Within PET-MAD-S 1.6 (machine-learned potential), substitutional yttrium on the barium site (Y$_\text{Ba}$) in Ba$_2$SrTi$_3$O$_9$ (Cm) (1 in 4) is found to have a substitution energy of -0.5 eV.